First-principles data

compound	space group	functional	remark	E_form [eV/atom]
Sr3RuFe2O9	P4/mmm	GGA-PBEsol	-	-2.05
Zn2TlAlCl4	Cm	GGA-PBEsol	-	-0.80
H4SnNBr3	R3	PBEsol+D3(BJ)	doubtful: it relaxed to a cell whose proportions differ from the given one's by over 8%	-0.96
ordered CdSn0.5Ge0.5As2	I-42m	HSE	doubtful: it includes the strain energy of another functional's geometry	-0.14
Sc3In	Pm-3m	LDA	-	-0.36
ordered CdPbS0.5Se1.5	P3m1	WC	-	-0.42
CaMgZn2Se4	P1	r²SCAN	-	-1.21
Ba3MoO6	C2/m	r²SCAN+rVV10	doubtful: it includes the strain energy of another functional's geometry	-2.89
TiIrRhIn	I-4m2	r²SCAN+SOC	doubtful: it includes the strain energy of another functional's geometry	-0.72
SnPd2SbBi2	Cm	AM05	doubtful: it includes the strain energy of another functional's geometry	-0.30
ordered Ta0.2Nb0.8Mo	P4/mmm	PET-OMat-S (machine-learned potential)	-	-0.11
GdAu6Si2	P4/mmm	r²SCAN	-	-0.36
Ba3Ga4Sn2	C2/m	SevenNet-l3i5 (machine-learned potential)	-	-0.56
ordered Hf0.5Zr1.5MoSi2	Imma	PET-OMat-S (machine-learned potential)	-	-0.79
TiMnSb	P4/nmm	LDA	doubtful: it includes the strain energy of another functional's geometry	-0.31
CaCu2Ga	R-3m	r²SCAN	-	-0.29